| compound | space group | system | theory | result | experiment |
|---|---|---|---|---|---|
| HfNi2 | Fd-3m | with the lattice vectors of HfZn2 | DFT-PBEsol | lowest zone-center optical phonon frequency (negative if imaginary) -36.67 cm-1 | - |
| InScN2 | R3m | - | PET-OMat-S (machine-learned potential) | lowest zone-center optical phonon frequency (negative if imaginary) 70.62 cm-1 | - |
| Pb2ZrRuO6 | P4mm | - | MACE-MPA-0 (machine-learned potential) | lowest zone-center optical phonon frequency (negative if imaginary) -47.91 cm-1 | - |
| Mo2SSe3 | - | sheet | DFT-PBE | lowest zone-center optical phonon frequency (negative if imaginary) 112.4 cm-1 | - |
| 2H-SnS2 | P-3m1 | +1% biaxial strain in the (0001) plane, other dimensions held | DFT (LDA) | lowest zone-center optical phonon frequency (negative if imaginary) 200.1 cm-1 | - |
| Rb2LiTe3 | Cmcm | - | PET-OMat-S (machine-learned potential) | lowest zone-center optical phonon frequency (negative if imaginary) -160.2 cm-1 | - |
| L12 Ni3Pd | - | - | SevenNet-l3i5 (machine-learned potential) | lowest zone-center optical phonon frequency (negative if imaginary) 110.3 cm-1 | - |
| Pt2Zn3 | P6_3/mmc | - | SevenNet-0 (machine-learned potential) | lowest zone-center optical phonon frequency (negative if imaginary) 42.14 cm-1 | - |
| ZrMoMn2Ru4 | R-3m | - | PET-OMat-S (machine-learned potential) | lowest zone-center optical phonon frequency (negative if imaginary) 96.49 cm-1 | - |
| SnSeTe | - | 2D sheet | DFT (LDA) | lowest zone-center optical phonon frequency (negative if imaginary) 27.66 cm-1 | - |
| Cd3ZnS4 | P-43m | -1% biaxial strain in the (001) plane | PET-OMat-S (machine-learned potential) | lowest zone-center optical phonon frequency (negative if imaginary) 55.06 cm-1 | - |
| Heusler LiPd2Ge | Fm-3m | - | DFT-PBE | lowest zone-center optical phonon frequency (negative if imaginary) 121.5 cm-1 | - |
| SiGe | P3m1 | -1% uniaxial strain parallel to [0001] | DFT-PBEsol | lowest zone-center optical phonon frequency (negative if imaginary) 60.60 cm-1 | - |
| Mg7Hf | Fm-3m | - | DFT-PBE | lowest zone-center optical phonon frequency (negative if imaginary) 81.92 cm-1 | - |
| TiNbAl2 | Pmmm | - | MACE-MPA-0 (machine-learned potential) | lowest zone-center optical phonon frequency (negative if imaginary) 99.54 cm-1 | - |
| CdCuS2 | R3m | - | PET-OMat-S (machine-learned potential) | lowest zone-center optical phonon frequency (negative if imaginary) 51.79 cm-1 | - |
| tetragonal PtS | - | under biaxial strain of +3% in the (100) plane | MACE-MPA-0 (machine-learned potential) | lowest zone-center optical phonon frequency (negative if imaginary) 88.18 cm-1 | - |
| NaCl-type AgCl | - | +1.5% shear, axes [001] and [110] | DFT-PBEsol | lowest zone-center optical phonon frequency (negative if imaginary) 114.8 cm-1; ε∞ (isotropic average) 5.471; static refractive index n(0) averaged over directions 2.339 | unstrained AgCl (Fm-3m): electronic permittivity = 4 (square of refractive index); unstrained AgCl (chlorargyrite, Fm-3m): refractive index = 2.07 (at 589 nm, cubic) |
| PtPd2NiSi4 | Pm | - | PET-OMat-S (machine-learned potential) | lowest zone-center optical phonon frequency (negative if imaginary) 73.65 cm-1 | - |
| LiGaHf2O6 | P4/mmm | - | SevenNet-0 (machine-learned potential) | lowest zone-center optical phonon frequency (negative if imaginary) -268.5 cm-1 | - |
| Pb2Si3CGe4 | R3m | - | PET-MAD-S 1.6 (machine-learned potential) | lowest zone-center optical phonon frequency (negative if imaginary) 23.66 cm-1 | - |
| ScPO4 | I-4 | - | DFT-PBEsol | lowest zone-center optical phonon frequency (negative if imaginary) 14.80 cm-1; ε∞ (isotropic average) 2.290; static refractive index n(0) averaged over directions 1.513; linear birefringence (e-ray index minus o-ray index) 0.000 | - |
| InGaTe2 | I222 | - | DFT (r2SCAN) | lowest zone-center optical phonon frequency (negative if imaginary) -51.51 cm-1 | - |
| Sr2HfPbO6 | P4/mmm | - | MACE-MPA-0+D3(BJ) (machine-learned potential) | lowest zone-center optical phonon frequency (negative if imaginary) -87.34 cm-1 | - |